First-principles data

GGA-PBEsol predicts that a 3-atom niobium nucleus on the surface of monolayer MoSe2 (prior to any reaction with the substrate) (remark: the same calculation in r2SCAN+rVV10 missed its lab check; the program warned about an electronic state; the heaped form may be barely stable, or a saddle) has an energy of the heaped or upright form relative to the flat-lying form of 1.62 eV.

rev-vdW-DF2 predicts that COOH on MeCp-covered Ru(0001) (MeCp coverage 1.9 nm⁻²) (slab cell with a surface area of 1.59 nm²) has a smallest bond length between O of the adsorbate and Ru of the surface of 2.22 Å, a smallest bond length between C of the adsorbate and Ru of the surface of 2.01 Å, a length of the longest O-C bond within the adsorbed species of 1.35 Å and an O–H bond distance in the adsorbate of 0.98 Å.